Computed values

Pb$_{2}$CdS$_{2}$Se (space group P$\bar{3}$m1), neutral vacancy on the S sublattice, 24-atom cell
functional: PBEsol
average outward displacement of the defect's nearest neighbors: -0.004 Å
largest host-atom relaxation distance: 0.185 Å

γ-Nb$_{5}$Si$_{3}$, neutral vacancy on the Nb sublattice (8-fold site), 32-atom cell
functional: PBE
average outward displacement of the defect's nearest neighbors: -0.088 Å
largest host-atom relaxation distance: 0.107 Å

WTi3Si4 (space group Pmm2), neutral Si-on-Ti antisite (site 3 of 3), under -0.5% of biaxial strain in the (001) plane ({10-10} on the underlying hexagonal axes), 32-atom cell
functional: PBE
average outward displacement of the defect's nearest neighbors: -0.021 Å
largest host-atom relaxation distance: 0.111 Å

AlN (space group F$\bar{4}$3m), neutral vacancy on the N sublattice, 32-atom cell
functional: PBEsol
average outward displacement of the defect's nearest neighbors: 0.023 Å
largest host-atom relaxation distance: 0.023 Å

NbW2CN2 (space group P-6m2), neutral W vacancy, 24-atom cell
functional: PBEsol
average outward displacement of the defect's nearest neighbors: 0.055 Å
largest host-atom relaxation distance: 0.111 Å

Fe2Ga3Al3 (space group P2/m), neutral Ga vacancy (site 1 of 3), 32-atom cell
functional: PBE
average outward displacement of the defect's nearest neighbors: -0.027 Å
largest host-atom relaxation distance: 0.291 Å

CrFeO$_{3}$ (space group R32), neutral vacancy on the Cr sublattice, 40-atom cell
functional: PBEsol
average outward displacement of the defect's nearest neighbors: 0.165 Å
largest host-atom relaxation distance: 0.211 Å

GeSi5 (space group Imm2), neutral Si vacancy (next to 4 Si), 30-atom cell
functional: PBEsol
average outward displacement of the defect's nearest neighbors: -0.341 Å
largest host-atom relaxation distance: 0.457 Å

trigonal WVS3Se (space group P3m1), neutral missing sulfur atom (Va_{S}) (site 3 of 3), 24 atoms/cell
functional: PBE+D3(BJ)
average outward displacement of the defect's nearest neighbors: -0.037 Å
largest host-atom relaxation distance: 0.046 Å

NiTi$_{2}$ (space group Fm$\bar{3}$m), neutral Ti on the Ni site, 24-atom cell
functional: PBEsol
average outward displacement of the defect's nearest neighbors: 0.057 Å
largest host-atom relaxation distance: 0.057 Å

SnPbSSe (space group R3m), neutral Sn vacancy, 28-atom cell
functional: PBEsol
average outward displacement of the defect's nearest neighbors: 0.099 Å
largest host-atom relaxation distance: 0.172 Å

PdNiSi4 (space group R-3m), neutral Ni-on-Si antisite (10-fold site), 24-atom cell
functional: PBEsol
average outward displacement of the defect's nearest neighbors: -0.043 Å
largest host-atom relaxation distance: 0.164 Å

MgZn$_{2}$Te$_{3}$ (space group Imm2), neutral vacancy on the Te sublattice (next to 2 Mg and 2 Zn), 30-atom cell
functional: r2SCAN
average outward displacement of the defect's nearest neighbors: -0.301 Å
largest host-atom relaxation distance: 0.991 Å

ScHfSi (space group P63/mmc), neutral Hf vacancy, 36-atom cell
functional: PBEsol
average outward displacement of the defect's nearest neighbors: -0.022 Å
largest host-atom relaxation distance: 0.335 Å

AgAlTe2 (space group R-3m), neutral Ag-on-Al antisite, 52-atom cell
functional: PBE
average outward displacement of the defect's nearest neighbors: 0.107 Å
largest host-atom relaxation distance: 0.109 Å

KBi2 (space group Fd-3m), neutral K vacancy, 24-atom cell
functional: r2SCAN
average outward displacement of the defect's nearest neighbors: -0.024 Å
largest host-atom relaxation distance: 0.230 Å